{"formula": "a-InGaZnO4 at a low density of 5.53 g/cm³", "case": "In atom (bonded to 5 O; to 6 O without the defect; 2.64 Å from the defect) at an O vacancy (charge +2; the missing O was bonded to 2 In, 1 Ga and 1 Zn; nearest metals Ga at 2.2 Å, In at 2.3 Å, In at 2.6 Å, Zn at 3.7 Å and Zn at 3.7 Å)", "xc": "LAK on r2SCAN geometries", "remark": "such values missed their lab check, which had only other elements; a learned potential made the glass; includes a lasting rearrangement of the glass", "¹¹⁵In quadrupolar coupling constant C_Q [MHz]": -154}
{"formula": "rutile tin(IV) oxide", "sg": "P42/mnm, no. 136", "case": "N on the O site neighboring a H interstitial defect, charge 0, atom: Sn with 5 O at 2.06 to 2.08 Å and 1 N at 2.12 Å, 2.1 Å from the defect", "xc": "HSE06 ΔSCF on r2SCAN geometries", "remark": "such values missed their lab check, which had only other elements", "change in tin 3d binding energy from its perfect-crystal value [eV]": -0.15}
{"formula": "ruthenium monoaluminide", "sg": "Pm-3m, no. 221", "case": "Fe on the Al site", "xc": "RPBE + defect scattering theory", "remark": "not checked against measurements", "dρ_0/dc (c → 0) [μΩ cm per at.%]": 6.02}
{"formula": "Co at the Σ5 symmetric tilt grain boundary on the (210) plane with [001] tilt axis in fcc Ir", "case": "areal solute density 1/0.83 nm⁻²", "xc": "DFT-PBEsol", "remark": "only its sign in r2SCAN was checked against measurements; the fracture surfaces are metastable", "Rice-Wang change in cleavage work per impurity atom (negative when embrittling), impurity at its minimum-energy site on either cleaved surface [eV]": -0.35}
{"formula": "Si4O5N2 on Si(001)", "case": "Si atom (bonded to 2 O at 1.62 to 1.66 Å and 2 Si at 2.43 to 2.48 Å; 4.4 Å from the defect's centre; 0.5 Å into the Si from the interface) at interstitial H (charge +1; 0.9 Å into the Si from the interface) in a stack", "xc": "r2SCAN ΔSCF on HSE06 geometries", "remark": "atoms' shifts narrowly missed their lab check; one small model of the interface; the frozen core made Si's shifts 12% too large in test molecules", "Si 2p BE shift (zero at the mean line inside defect-free Si) [eV]": 2.46}
{"formula": "SiH_ads → H_ads + Si_ads on the (110) surface of tungsten", "xc": "harmonic transition-state theory on RPBE//rev-vdW-DF2", "remark": "the saddle is mainly another motion than the bond's breaking", "log10 of the forward rate coefficient in s⁻¹ at 200 °C": 9.4, "log10 of the forward rate coefficient in s⁻¹ at 300 °C": 10.1, "log10 of the forward rate coefficient in s⁻¹ at 400 °C": 10.5, "log10 of the reverse reaction rate per site in s⁻¹ at unit coverages and 300 °C": 7.7}
{"formula": "otherwise unpassivated Ge(001)-(2×1)", "case": "reaction H* + H* → H2(g) (recombinative desorption) at the two atoms of one dimer (Ge-H and Si-H), 2.56 nm² slab cell", "xc": "r2SCAN+rVV10", "remark": "not checked against measurements; other bonds change too; the surface rearranged as it relaxed", "overall reaction energy, products separated [eV]": 1.58, "surface reaction energy excluding product desorption [eV]": 1.52, "ΔE_des of the gaseous product [eV]": 0.05}
{"formula": "wurtzite aluminium nitride", "sg": "P63mc, no. 186", "case": "N interstitial, charge -2, spin 1/2, about Cs symmetry, nucleus: Al with 5 N at 1.92 to 2.06 Å, 1.97 Å from the atom with the most spin", "xc": "PBEsol on HSE06 geometries", "remark": "this charge is never the stable one; the sign means little, as η is near 1", "²⁷Al nuclear quadrupole coupling constant (NQCC) [MHz]": 0.74}
{"formula": "dissociation of adsorbed NH3 into NH2* and H* on Si-terminated t-MoSi2(112) (tetragonal)", "xc": "harmonic transition-state theory on r2SCAN+rVV10//rev-vdW-DF2", "remark": "the same calculation in rev-vdW-DF2 missed its lab check on barriers", "log10 of the forward rate coefficient in s⁻¹ at 200 °C": 4.4, "log10 of the forward rate coefficient in s⁻¹ at 300 °C": 5.7, "log10 of the forward rate coefficient in s⁻¹ at 400 °C": 6.7, "log10 of the reverse reaction rate per site in s⁻¹ at unit coverages and 300 °C": -1.2, "log10 γ at 300 °C, γ = reaction probability per gas-surface collision": -1.0}
{"formula": "Si(111) with a full layer of F, one on each top Si atom", "case": "etch step (*Si)2SiF2 → the surface without it + SiF2(g) (SiF2 leaving; once the site has reacted with 1 F2), lateral cell area of 1.15 nm²", "xc": "r2SCAN+rVV10", "remark": "an adsorbed atom starts beneath the surface", "ZPE correction to E_a [eV]": -0.09}
{"formula": "O vacancy near the amorphous Hf0.5Zr0.5O2/amorphous SiO2 interface", "case": "3.1 Å deep in the a-SiO2 layer measured from interface 1, bonded to 2 Si", "xc": "DFT-HSE06", "remark": "one site in one model; a metastable level; a nearby site is lower; a lower state of another sort isn't counted; not converged with the cell's size; this method missed its lab check", "thermodynamic charge-state transition energy (+2/+1) measured from the valence band top of amorphous Hf0.5Zr0.5O2 [eV]": 3.49, "depth of the (+2/+1) defect level below the conduction band edge of amorphous Hf0.5Zr0.5O2 [eV]": 1.82, "thermodynamic charge-state transition energy (+2/+1) measured from the valence band top of amorphous SiO2 [eV]": 4.24, "depth of the (+2/+1) defect level below the conduction band edge of amorphous SiO2 [eV]": 3.23}
{"formula": "Ir4YB4", "sg": "P42/n, no. 86", "case": "DFT-r2SCAN optimised crystal structure", "xc": "LAK + Boltzmann transport with a constant mean free path", "remark": "the same calculation in r2SCAN missed its lab check; so anisotropic that a polycrystal's value can lie far from the mean", "apparent carrier concentration from the magnitude of the mean Hall coefficient at 295 K [×10²² cm⁻³]": 2.88, "μ_Hall/ℓ (T = 295 K, MFP ℓ in nm) [cm2/V·s]": 0.712}
{"formula": "silicon vacancy at the calcium-terminated (010) face of CaSi in the CrB structure", "case": "unreconstructed surface, lowest-energy termination", "xc": "PBEsol + transition-state theory with r2SCAN vibrations", "remark": "the same calculation in r2SCAN missed its lab check on pure metals' adatoms; uses lower magnetic states in which it wasn't relaxed", "log₁₀(D_⊥ / cm² s⁻¹) of the defect at 300 °C, perpendicular to [001]": -26.5, "log10 [δ_sD_s (cm³/s)] across [001], 100 °C, stoichiometric compound": -66.6, "log10 [δ_sD_s (cm³/s)] across [001], 300 °C, stoichiometric compound": -46.0, "log10 [δ_sD_s (cm³/s)] across [001], 400 °C, stoichiometric compound": -40.2}
{"formula": "A15 IrV3", "case": "DFT-r2SCAN optimised crystal structure", "xc": "r2SCAN + Boltzmann transport with a constant relaxation time", "remark": "this method missed its lab check on Hall coefficients for a constant mean free path; the mean Hall coefficient's sign depends on the scattering that is assumed", "low-field ordinary Hall constant at 295 K (positive if hole-like) [×10⁻¹⁰ m³/C]": -0.048}
{"formula": "bare Mo(110)", "case": "reaction Mo(PhEt)2 → Mo(PhEt)* + PhEt* (Mo(PhEt)2 = bis(ethylbenzene)molybdenum) at a full inhibitor layer of acetylacetone (enol) (bound by Hacac → C5H7O2* + ½ H2; 3.3 per nm²), less one molecule per cell,, 1.54 nm² cell, gas at 10 Pa", "xc": "transition-state theory on rev-vdW-DF2//r2SCAN+rVV10", "remark": "not checked against measurements; a by-product's leaving isn't counted; a spectator ligand has slipped on or left its metal; from a constrained structure, not a true saddle; other bonds change too; the top may be a constrained point on the way into the layer; with estimated vibrations", "log10 of the site-normalized net reaction rate in s⁻¹ at 150 °C, with competing channels neglected": -29.2, "log10 of the site-normalized net reaction rate in s⁻¹ at 250 °C, with competing channels neglected": -24.0, "log10 of the site-normalized net reaction rate in s⁻¹ at 350 °C, with competing channels neglected": -20.5}
{"formula": "free-standing ZrO2 slab (parent phase: tetragonal P42/nmc, orientation: (101), cation layers: 5)", "case": "Miller indices refer to a 3.6 × 3.6 × 5.2 Å cell, 1 O per 45 Å² cell on each surface replaced by 2 Cl each", "xc": "one-shot HSE06 on r2SCAN+rVV10 orbitals and geometries", "remark": "not checked against measurements; the k-mesh can miss a band edge", "ionization energy averaged over both surfaces [eV]": 8.53, "average electron affinity (EA) of the top and bottom surfaces [eV]": 3.45, "theoretical E_g (counting any surface states) [eV]": 5.08}
{"formula": "added chlorine atom in amorphous WSi2", "case": "in one cell, at the most stable site, with nearby atoms W 2.40, W 2.47, Si 2.81 Å away, without zero-point energy", "xc": "RPBE on rescaled r2SCAN geometries", "remark": "not checked against measurements; the glass itself settled at a site, which makes this unsure; a site's energy may be too low, if the glass itself settled; a most stable site has a host atom moved to another place, and a lower one may have been missed; a learned potential made the glass", "ΔE_sol per atom from Cl2(g) at the lowest-energy site [eV]": 1.41}
{"formula": "an isolated pair of neutral Ca and Cr atoms", "case": "lowest electronic state found, head-on collision, by centre-of-mass energy", "xc": "scalar-relativistic ωB97M-V", "remark": "not checked against measurements", "internuclear separation at closest approach for E = 1 eV [angstrom]": 2.222, "internuclear separation at closest approach for E = 3 eV [angstrom]": 1.878, "internuclear separation at closest approach for E = 10 eV [angstrom]": 1.467, "internuclear separation at closest approach for E = 30 eV [angstrom]": 1.200, "internuclear separation at closest approach for E = 100 eV [angstrom]": 0.922, "internuclear separation at closest approach for E = 300 eV [angstrom]": 0.698}
{"formula": "CH3CHCHCH2* dissociation to CH2CHCHCH2* + H* at the (10-11) surface of ruthenium", "xc": "optB88-vdW//rev-vdW-DF2", "remark": "not checked against measurements", "reaction energy relative to isolated adsorbed species, without coadsorbate interactions [eV]": -0.35}
{"formula": "non-crystalline SiO2 with 4.1 surface OH groups per square nanometer", "case": "reaction MeSO3H → O3SMe* + H* (by O-H scission, opening one of the surface's Si-O bonds; MeSO3H = methanesulfonic acid), surface cell area 1.45 nm², p = 10 Pa", "xc": "transition-state theory on HSE06-D3(BJ)//r2SCAN+rVV10", "remark": "r2SCAN+rVV10 missed its lab check on sticking probabilities; a lower path may exist; one patch of a glass that a learned potential made; the slab has a lower form; with estimated vibrations", "base-10 logarithm of the unimolecular rate constant from the adsorbed state in s⁻¹ at 250 °C": -1.7}
{"formula": "gaseous AlCl2(NC4H8)", "case": "name: dichloro(pyrrolidino)aluminium", "xc": "r2SCAN-D4//ωB97X-D3(BJ)", "remark": "this method's mean absolute error is over its lab check's limit", "IE_v [eV]": 8.50}
{"formula": "N_O defect in a-In-Ga-Zn-O with a cation ratio of In:Ga:Zn = 1:1:4", "case": "E_F at the conduction band edge, referenced to half the total energies of N2 and O2", "xc": "HISS", "remark": "a learned potential made the glass; not checked against measurements, and a related check on crystals missed; a single hole may be bound too weakly", "std. dev. of formation energy over sites, q = 0 [eV]": 0.19}
{"formula": "O in place of one Ti atom 2.2 Å below the TiN(100) surface", "case": "O relaxes off the site", "xc": "r2SCAN+rVV10 on rescaled rev-vdW-DF2 geometries", "remark": "the same calculation in rev-vdW-DF2 missed its lab check on pure metals; run without spin, though it may be magnetic", "substitution energy of O for Ti (O referenced to gas-phase H2O minus H2, Ti to solid Ti) [eV]": 5.18}
{"formula": "Hf0.5Zr0.5O2 with the monoclinic P21/c structure, Ga acceptors on 18.8% of the cation sublattice, O-site vacancies (4.69%) providing charge compensation", "case": "unstressed, disorder represented by a single Hf13Zr13Ga6O61 quasirandom cell", "xc": "r2SCAN+rVV10", "lattice parameter β of the monoclinic cell [°]": 99.1, "cell volume per cation [Å^3]": 33.97}
{"formula": "tantalum(III) nitride", "sg": "P-6m2, no. 187", "case": "WC prototype, [10-11] tensile loading, all other stresses zero", "xc": "DFT-r2SCAN", "lateral strain in the [-12-10] direction at 1% elongation [%]": -0.2, "lateral strain in the [-12-10] direction at 2.5% elongation [%]": -0.6, "lateral strain in the [-12-10] direction at 5% elongation [%]": -0.9, "lateral strain in the [-12-10] direction at 7.5% elongation [%]": -1.3, "lateral strain in the [-12-10] direction at 10% elongation [%]": -1.7, "lateral strain in the [-12-10] direction at 11.7% elongation [%]": -1.9}
{"formula": "an isolated pair of neutral Ag and Ta atoms", "case": "lowest electronic state found, head-on collision, by centre-of-mass energy", "xc": "scalar-relativistic Hartree-Fock", "remark": "not checked against measurements", "internuclear separation at closest approach for E = 300 eV [angstrom]": 0.959, "internuclear separation at closest approach for E = 1000 eV [angstrom]": 0.726, "internuclear separation at closest approach for E = 3000 eV [angstrom]": 0.535}
{"formula": "amorphous HfO2 with 6.7 OH per nm²", "case": "bis(ethylcyclopentadienyl)ruthenium adsorbed on a full inhibitor layer of acetic acid (bound by AcOH + OH* → C2H3O2* + H2O; 6.7 per nm²), less one molecule per cell,, 1.19 nm² cell", "xc": "r2SCAN+rVV10", "remark": "one patch of a glass that a learned potential made", "minimum molecule–inhibitor H–H distance [angstrom]": 2.17, "height of the precursor's Ru relative to the undisturbed layer's topmost non-H atom [angstrom]": 2.4, "Bader net charge of the adsorbate [e]": 0.01}
{"formula": "NH2/NH-terminated amorphous Si3N4 (4.3 NH2/nm², 4.3 NH/nm²)", "case": "reaction MoOF4 → MoOF3* + F*, surface cell area 1.16 nm², p = 10 Pa", "xc": "transition-state theory on HSE06-D3(BJ)//r2SCAN+rVV10", "remark": "r2SCAN+rVV10 missed its lab check on sticking probabilities; an electron probably moves on adsorption; its edge-sharing tetrahedra may be unusually reactive; one patch of a glass that a learned potential made; other bonds change too; the product can fall back, so it assumes a further step that takes 1 s; the slab has a lower form; with estimated vibrations", "log10 of the site-normalized net reaction rate in s⁻¹ at 150 °C, with competing channels neglected": -1.5, "log10 of the site-normalized net reaction rate in s⁻¹ at 250 °C, with competing channels neglected": 1.2, "log10 of the site-normalized net reaction rate in s⁻¹ at 350 °C, with competing channels neglected": 2.2, "log10 of the site-normalized net reaction rate in s⁻¹ at 450 °C, with competing channels neglected": 1.3}
{"formula": "formation of MoOCl3 and SiCl4 from MoOCl4 and SiCl3 via gas-phase abstraction", "xc": "PW6B95-D3(BJ)//ωB97X-D3(BJ)", "remark": "the same calculation in ωB97M-V missed its lab check on transition metals' reaction enthalpies", "298 K reaction enthalpy [kJ mol⁻¹]": -250.5}
{"formula": "the first transition state in the aqueous oxidation of the Ge-Si bond of Ge(SiH3)(OH)2-SiH3 (a cluster model of SiGe) by HO2⁻", "case": "1 further explicit water, etchant at 1 mol/L, multistep oxidation; at this point: Si-O forms", "xc": "ωB97M-V/SMD//B3LYP-D4", "WBI of the Ge–Si bond to the leaving group": 0.93, "net atomic charge of the germanium centre from intrinsic atomic orbitals [e]": 0.83, "charge of the departing Si atom in the intrinsic atomic orbital basis [e]": 0.47}
{"formula": "non-crystalline In–Ga–Zn oxide with [In]:[Ga]:[Zn] = 5:1:6", "case": "O atom (bonded to 2 In and 1 Ga; 3.86 Å from the defect) at an O vacancy holding one H (charge -1; as H on metal; the missing O was bonded to 1 In, 1 Ga and 1 Zn; nearest metals Ga at 1.8 Å, Zn at 2.1 Å, In at 2.7 Å, In at 3.0 Å and Zn at 3.0 Å)", "xc": "LAK on r2SCAN geometries", "remark": "such values missed their lab check; a learned potential made the glass; it may ionize in a larger cell; metals trap two of the electrons, and in HSE06 such forms are almost never as stable as charge +1; includes a lasting rearrangement of the glass", "electric quadrupole coupling constant C_Q of the O-17 nucleus [MHz]": 4.39}
{"formula": "gas-phase reaction ZnMe(SiH3) → Zn(SiH3) + Me", "xc": "ωB97M-V//PBE0-D3(BJ)", "remark": "this method missed its lab check", "BDE at 298 K [kJ mol⁻¹]": 299.0, "free energy change ΔG for the reaction at 298 K, 1 bar [kJ mol⁻¹]": 256, "free energy change ΔG for the reaction at 500 K, 1 bar [kJ mol⁻¹]": 225, "free energy change ΔG for the reaction at 700 K, 1 bar [kJ mol⁻¹]": 194}